Task: estimate the r²SCAN result for LiCo2Rh (space group P4mm).
Answer: volume per atom 11.7 Å3/atom

Task: estimate the GGA-PBEsol result for Sc4Ni2C (space group Fd-3m).
Answer: heat of formation -0.43 eV per atom

Task: estimate the r²SCAN result for MgBe2S3 (space group Cc).
Answer: heat of formation -1.31 eV per atom

Task: estimate the a learned potential, on a structure that the potential relaxed and DFT didn't result for NaBaMnRuO6 (space group F-43m).
Answer: volume of the MLFF-optimized structure without DFT optimization 11.41 Å3/atom, MLFF formation energy E_form of the MLFF-optimised structure without DFT re-optimisation -1.792 eV per atom and energy relative to competing phases from a machine-learning potential, on a geometry optimized with the potential but not with DFT 133 meV per atom

Q: What does r2SCAN+rVV10 give for SiP2N4S (space group Pc)?
A: The total magnetic moment per atom is 0.00 μB/atom.

Task: estimate the r²SCAN result for GaRuNbO6 (space group P4_2nm).
Answer: total magnetic moment per atom 0.00 μB/atom

Q: What does r²SCAN give for Fe6Be27B4 (space group R-3m) (remark: the magnetic order is undecided)?
A: The total magnetic moment per atom is 0.19 μB/atom.

Task: estimate the r2SCAN+rVV10 result for Au2ZrOSe4 (space group P1).
Answer: volume per atom 23.9 Å3/atom

Experimentally, BiNbO4 (phase not stated) has a band gap of 2.6 eV.
Q: What does DD-r2SCANH with spin-orbit coupling give for BiNbO4 (space group Cc)?
A: The calculated electronic band gap is 4.80 eV.

Q: What does r²SCAN give for Hf8C2N3(001) (space group C2/m)?
A: The surface energy σ is 2.33 J m-2.

Task: estimate the r2SCAN+rVV10 result for GaGeO4(CO2) (space group Pmmn).
Answer: heat of formation -1.43 eV per atom

Task: estimate the r2SCAN+rVV10 result for SrAu4S3 (space group P2_1/m).
Answer: heat of formation -0.64 eV per atom

Q: What does HSE give for Ba2Sr2MnFeTaWO12 (space group Cc)?
A: The calculated minimum direct band gap is 1.92 eV.

Task: estimate the r2SCAN+rVV10 result for Bi2TeSe6 (space group P-1).
Answer: total magnetic moment per atom 0.00 μB/atom

Task: estimate the PBEsol+Gutzwiller result for CoNi (space group P-6m2) (bands: pbesol).
Answer: DFT+Gutzwiller mass renormalization 1.38, electronic specific heat coefficient per formula unit (Gutzwiller approximation) 14.9 mJ/(mol K²) and single-axis root-mean-square local moment of the most magnetic atom in the Gutzwiller approximation 1.75 Bohr magnetons

Task: estimate the r²SCAN result for Li2BiIO5 (space group P-1).
Answer: volume per atom 13.4 Å3/atom